* the gas-phase ion-pair formation e⁻ + SnMe(NMe2)2 → Sn(NMe2)2⁺ + CH3⁻ + e⁻: PBE0-D3(BJ)//ωB97X-D3(BJ) (remark: not checked against measurements) thermodynamic threshold energy at 0 K 8.03 eV
* vacuum-separated ZrO₂ (001) slab containing 7 cation planes and constructed from the tetragonal structure (space group P42/nmc), 3.6 x 3.6 x 5.2 Å reference cell for hkl, uncovered surfaces: one-shot HSE06 on r²SCAN+rVV10 orbitals and geometries (remark: not checked against measurements) γ_surf (mean of both faces) 1.27 J/m^2, energy with respect to the bulk monoclinic (P21/c) phase 388.8 meV per cation, ΔE_bulk of the parent phase relative to the m-phase (P21/c) 96.6 meV per cation
* gas-phase reaction Lu(NEt2)3 → Lu(NEt2)2 + NEt2: r²SCAN-D4//PBE0-D3(BJ) (remark: not checked against measurements) bond dissociation enthalpy (BDE) at 298 K 336.2 kJ mol⁻¹
* 2-atom Mo cluster on TiN(111), with a full layer of O in the places of the next N, and H on one O in three, best structure from the search, no reaction with the substrate: RPBE (remark: the same calculation in r2SCAN+rVV10 missed its lab check; rests on an intact structure that is metastable against reacting with the surface; an idealized termination) binding energy per atom relative to isolated adatoms (positive = bound) 1.05 eV, detachment energy of one atom to an isolated adatom 2.10 eV
* thermal ALD of NiSi on Ni/Si-terminated NiSi(111) from Ni(tmeda)Cl2, then Si3H8, doses: 10 Pa for 2 s then 100 Pa for 10 s, with 5 s purges, tmeda: tetramethylethylenediamine: a mean-field microkinetic model on rev-vdW-DF2 (worse than guessing on published processes) (remark: this model missed its lab check; growth from the precursor alone may be false; the model has no sink for the precursor's carbon, so any that stays limits growth; some by-products' volatility is assumed; self-limited growth, off the film's composition; the amount may depend on the film's assumed reach) net GPC (Ni, 200 °C) 17 atoms/nm², net GPC (Si, 200 °C) 34 atoms/nm², net GPC (Ni, 300 °C) 19 atoms/nm², net GPC (Si, 300 °C) 38 atoms/nm², net GPC (Ni, 400 °C) 21 atoms/nm², net GPC (Si, 400 °C) 42 atoms/nm²
* La4MgIr in F-43m, r2SCAN structure: LAK + Boltzmann transport with a constant relaxation time (remark: the same calculation in r2SCAN missed its lab check on Hall coefficients for a constant mean free path) ordinary Hall coefficient for ωcτ ≪ 1 at 295 K (RH < 0 for electrons) -21.4 ×10⁻¹⁰ m³/C
* zinc-blende-type Al₀.₇₅Sc₀.₂₅N alloyed with Hf, with cation-site fractions of 6.25% Hf and 2.08% compensating vacancies, zero pressure, one Al₃₂Sc₁₂Hf₃N₄₈ SQS: r²SCAN+rVV10 average QTAIM atomic charge of Al 2.48 e, average QTAIM atomic charge of Sc 1.86 e, average QTAIM atomic charge of Hf 2.27 e, average QTAIM atomic charge of N -2.26 e
* amorphous multicomponent oxide with In, Ga and Zn cations in a mole ratio of 2:1:1, Ga atom (bonded to 4 O; 3.82 Å from the defect) at interstitial H (charge +1; as a hydroxyl; nearest metals Ga at 2.4 Å, In at 2.7 Å, In at 2.8 Å, Ga at 2.9 Å and Zn at 3.0 Å): r²SCAN (remark: such values missed their lab check; a learned potential made the glass) nuclear quadrupole coupling constant C_Q of ⁷¹Ga 8.1 MHz, quadrupolar asymmetry parameter ηQ 0.73
* centrosymmetric orthorhombic Hf₀.₇₅Zr₀.₂₅O₂ (Pbcn), zero pressure, one Hf₂₄Zr₈O₆₄ SQS: r²SCAN+rVV10 effective coordination number around Hf 5.9, mean bond length of hafnium atoms 2.082 Å, effective coordination number around Zr 5.8, mean bond length of zirconium atoms 2.095 Å, effective coordination number around O 2.9, mean bond length of oxygen atoms 2.085 Å
* gas-phase reaction GaEt3 → GaEt2 + Et: a collision-limit estimate on ωB97M(2)//PBE0-D3(BJ) (remark: not checked against measurements) log₁₀ of the upper-bound high-pressure-limit rate coefficient in s⁻¹ at 200 °C -13.0, log₁₀ of the upper-bound high-pressure-limit rate coefficient in s⁻¹ at 300 °C -7.2, log₁₀ of the upper-bound high-pressure-limit rate coefficient in s⁻¹ at 400 °C -3.2
* quartz (silica) in P3₂21, trigonal, N atom occupying an O lattice site paired with a C atom occupying a Si lattice site, charge state -1, C1 symmetry: PBEsol at r²SCAN's lattice (remark: the structure may be metastable in r2SCAN) d(C–N) at the defect 1.328 Å
* polar orthorhombic (Pca21) HfO2 with La on 6.25% of the cation sites and compensating vacancies on 1.56% of the O sites, (001) film at +2% biaxial strain, one quasi-random Hf30La2O63 cell, single domain, axis 1 the long one and 3 along the polarization as counted from fluorite: DFT-LDA (remark: not checked against measurements) elastic constant C11 293 GPa, elastic constant C22 359 GPa, elastic constant C33 341 GPa, elastic constant C23 114 GPa, elastic constant C13 92 GPa, elastic constant C12 100 GPa
* ligand redistribution ScBr₃(g) + Al(CH₃)₂Cl(g) → ScBr₂Cl(g) + Al(CH₃)₂Br(g): ωB97M-V//ωB97X-D3(BJ) (remark: not checked against measurements) 298 K reaction enthalpy 1.1 kJ mol⁻¹, Gibbs free energy of the products relative to the reactants at 100 °C and 1 bar -2.8 kJ mol⁻¹, Gibbs free energy of the products relative to the reactants at 200 °C and 1 bar -3.9 kJ mol⁻¹, Gibbs free energy of the products relative to the reactants at 300 °C and 1 bar -5.1 kJ mol⁻¹, Gibbs free energy of the products relative to the reactants at 400 °C and 1 bar -6.3 kJ mol⁻¹
* Re₂Al in I4/mmm, tetragonal, substitutional Re on the Al sublattice paired with a single Al vacancy: r²SCAN + transition-state theory with r²SCAN vibrations (remark: this method missed its lab check on diffusion in compounds; uses lower magnetic states in which it wasn't relaxed) log10 of the basal-plane defect diffusion coefficient in cm²/s at 300 °C -32.4
* rutile (titanium dioxide), F atom occupying an O lattice site: r²SCAN nearest-neighbor F-Ti distance (charge state 0) 2.09 Å, F displacement from the ideal lattice site, charge state 0 0.03 Å
* ruthenium aluminide in Pm3̄m, cubic, step running parallel to [010] on Al-terminated (100) terraces, single-height step on vicinal (501) with 14.9 Å wide terraces, no reconstruction, PBEsol lowest-energy edge at midpoint chemical potentials, minimum coordination number 6 at Al, 0.5 extra Al atoms per repeat unit with respect to the bulk and terraces: r²SCAN+rVV10 on rescaled PBEsol geometries (remark: such dipoles came out smaller than the few measured ones) step-edge dipole p_step per unit cell along the step (positive if the work function drops) -0.518 D
* defective SrTiO₃ in the perovskite structure with 1 Sr vacancy and 1 Ti-site W per 4 f.u., relaxed to zero stress, lowest-energy configuration sampled, SG P1: GGA-PBEsol (remark: not checked against measurements) lowest Γ-point optical phonon frequency (19-atom cell, no LO-TO splitting) 59 1/cm, maximum optical phonon frequency at Γ (19-atom cell, LO–TO splitting neglected) 902 1/cm
* substitutional rhodium on an titanium site in a-Ti₄₂Si₈N₅₀, averaged over sites: RPBE on r²SCAN geometries (remark: not checked against measurements; a learned potential made the glass; some hops don't start from their lowest state; some hops differ from the host atom's; sites were chosen for an easy hop of the host's atom) E_bind to an adjacent Ti vacancy (> 0 for attraction) -0.11 eV
* gaseous V(OH)⁻, quartet, anion of: hydroxovanadium: ωB97X-D3(BJ) internuclear separation R(V–O) 1.871 Å
* amorphous multicomponent oxide with In, Ga and Zn cations in a mole ratio of 5:1:6, Zn atom (bonded to 5 O; 3.98 Å from the defect) at an O vacancy (charge 0; the missing O was bonded to 1 In, 1 Ga and 2 Zn; nearest metals Ga at 1.5 Å, In at 2.0 Å, Zn at 2.1 Å, Zn at 2.8 Å and Zn at 2.9 Å): LAK on r²SCAN geometries (remark: such values missed their lab check; a learned potential made the glass) ⁶⁷Zn quadrupolar coupling constant C_Q 17.3 MHz
* Cu in Fm-3m, Y on Cu's site at the top of the slip by 1/6[11-2] on (111): r²SCAN (remark: not checked against measurements) ΔE_seg (site adjacent to the fault plane, nearest position, negative = segregation favored) -0.220 eV, change in fault energy per 1% of sites, estimated for a dilute random solid solution -12.4 mJ/m²
* gaseous ZrCp⁺, triplet, cation of: (cyclopentadienyl)zirconium: B2GP-PLYP-D3(BJ)//ωB97X-D3(BJ) (remark: the singlet is spin-contaminated, so the true gap is probably about twice this) singlet–triplet electronic energy gap (ES − ET) 0.15 eV
* SiH₃CH₂CHCH₂ adsorbed on the Si-terminated NiSi₂(111) surface: r²SCAN+rVV10//rev-vdW-DF2 (remark: the same calculation in rev-vdW-DF2 missed its lab check on binding energies) Gibbs free energy change on adsorption (harmonic) at 200 °C and 10 Pa 0.18 eV, Gibbs free energy change on adsorption (harmonic) at 300 °C and 10 Pa 0.46 eV, Gibbs free energy change on adsorption (harmonic) at 400 °C and 10 Pa 0.75 eV
* CaPtSi in P2₁/c, monoclinic, structure optimized with r2SCAN, axes chosen so that c > a > b: r²SCAN ρλ product (constant mean free path, from the direction-averaged conductivity) 36.7 ×10⁻¹⁶ Ω m²